Simulation summary

AlCu5P (space group P4/mmm) | r²SCAN+SOC | density of states N(E) averaged over approximately EF ± 0.4 eV: 0.292 states/eV per atom
ScSr2O3Cl (space group P4/nmm), (100) facet, d_slab = 4.1 Å | DFT-PBEsol | E_surf: 0.69 J/m2
Sn3Sc4Y2O2 (space group I4/mmm) | DFT-HSE06 (remark: doubtful: it includes the strain energy of another functional's geometry) | E_form: -1.67 eV per atom
SnHgAg2SSe3 (space group Cm), Au at the Hg position (AuHg), substituted fraction x = 1/4 | rev-vdW-DF2 (remark: doubtful: it includes the strain energy of another functional's geometry) | substitutional energy: 0.83 eV
Ga2In2AsSb3 (space group Pm), Te at the Sb position (TeSb) (site 3 of 3), substituted fraction x = 1/12 | DFT-PBEsol (remark: doubtful) | net spin magnetisation per cell: 0.329 μ_B | maximum local spin moment: 0.024 μ_B
AlB2-type YB2 (space group P6/mmm), (10-11) facet, d_slab = 11.4 Å | DFT (LDA) | electron work function: 3.49 eV
FrScSe2 (space group P63/mmc), (11-20) surface, 4.0 Å film | DFT-HSE06 | ionization potential (IP): 5.26 eV
Sr2MgNiIn6 (space group P-3m1) | DFT-PBEsol | E_form: -0.31 eV per atom
Ga5MoSc2 (space group I4mm) | SG4 (remark: doubtful: it includes the strain energy of another functional's geometry) | E_form: -0.46 eV per atom
scheelite-type YVO4 (space group I41/a), In substituting for Y, 1 in 4 | optB88-vdW (remark: doubtful: it includes the strain energy of another functional's geometry) | substitutional energy: 6.80 eV
IrY2Si2 (space group P4/mbm), (100) facet, d_slab = 9.7 Å | DFT-PBEsol | density of states N(E) averaged over approximately EF ± 0.2 eV: 0.662 states/eV per atom
Sn2Mg (space group R32), neutral Sn vacancy (VSn) (next to 6 Mg and 6 Sn), calculated in a cell of 24 atoms | DFT-PBEsol | mean outward relaxation of the nearest neighbours around the defect: -0.057 Å | largest host-atom relaxation distance: 0.191 Å
Ga4NAsPSb (space group C2) | DFT-HSE06 | mixing energy relative to Ga4NAs2Sb and Ga4NP2Sb in the I-42m structure: 0.179 meV per atom
Al2Cu2Ca (space group I4/mmm), neutral Cu vacancy (VCu) (4-fold site), calculated in a cell of 30 atoms | DFT-HSE06 | density of states N(E) averaged over approximately EF ± 0.4 eV: 0.381 states/eV per atom
Zn2Ni6Ge (space group P-62m) | vdW-DF2 | computed band gap: 0.00 eV
Al7As5Sb2 (space group R3m), Sn substituting for Al (site 7 of 7), 1 in 21 | DFT-HSE06 (remark: doubtful) | computed widest gap in the density of states around EF: 0.567 eV | net spin magnetisation per cell: 0.500 μ_B | maximum local spin moment: 0.074 μ_B
SnKH (space group Ama2) | DFT-HSE06 | lattice parameter a: 4.656 Å | b: 13.16 Å | c-axis lattice parameter: 5.513 Å | mass density: 3.122 g/cc | mean nearest-neighbor separation: 2.086 Å | smallest interatomic separation: 1.802 Å
orthorhombic LaTiO3 (space group Pnma), Se substituting for O (4-fold site), 1 in 24 | r²SCAN+D3(BJ)-ATM (remark: doubtful: it includes the strain energy of another functional's geometry) | substitutional energy: 5.54 eV
In3AuNi2Y3 (space group P-62m), (10-10) facet, d_slab = 19.5 Å | vdW-DF2 (remark: doubtful: it includes the strain energy of another functional's geometry) | E_surf: 0.94 J/m2
Pt4TiSe10 (space group P-3m1), Al at the Pt position (AlPt) (site 1 of 2), substituted fraction x = 1/12 | rVV10 | substitutional energy: -1.14 eV
Pd2Se3 (space group Cmcm) | HSE06+D3 | computed lowest direct band-gap energy E_dir: 1.037 eV
In2Al4As3Sb3 (space group Cm), Ga substituting for Al (site 1 of 4), 6.25% Ga | DFT-HSE06 | computed widest gap in the density of states around EF: 0.961 eV | computed E_gap (HOMO-LUMO): 0.961 eV
AlGa3Se2S2Te2 (space group P1) | DFT-r2SCAN (remark: doubtful) | effective mass of electrons: 0.39 m0
Cs2TaF2Br4 (space group C2/m) | DFT-PBEsol | frequency of the lowest Γ-point optical mode (negative values denote imaginary frequencies): 21.05 cm^-1
SnGeSi4 (space group I-4m2), neutral Ge on the Sn site (GeSn), 30 atoms per supercell, pure elements as reference | r²SCAN+SOC | defect formation energy: -0.40 eV
Al5RuW2 (space group P4/mmm), Pb at the Al position (PbAl) (next to 8 Al and 4 W), substituted fraction x = 1/20 | DFT-HSE06 | density of states N(E) averaged over approximately EF ± 0.4 eV: 0.425 states/eV per atom
Zn4Pd2Pt3 (space group P-3m1) | vdW-DF3-opt2 | computed band gap: 0.00 eV
Sc6C2PSe3 (space group P-1), neutral Sc vacancy (VSc) (next to 2 C, 1 P and 3 Se), 36 atoms per supercell, pure elements as reference | SevenNet-l3i5 (machine-learned potential) | defect formation energy: 4.20 eV
LuCu2Si2 (space group I4/mmm), (100) surface, 7.7 Å film | HSEsol+SOC (remark: doubtful: it includes the strain energy of another functional's geometry) | E_surf: 1.96 J/m2
Cu4ScY5 (space group P4/mmm), neutral Cu vacancy (VCu) (site 1 of 2), calculated in a cell of 40 atoms | DFT-PBEsol | density of states N(E) averaged over approximately EF ± 0.4 eV: 1.010 states/eV per atom
Zr2CoGa (space group P21/m), (010) surface, 5.6 Å film | DFT (LDA) | electron work function: 3.75 eV
Cu2AuY3Mg3 (space group P31m), neutral Cu vacancy (VCu), calculated in a cell of 27 atoms | v2-sregTM | density of states N(E) averaged over approximately EF ± 0.4 eV: 0.833 states/eV per atom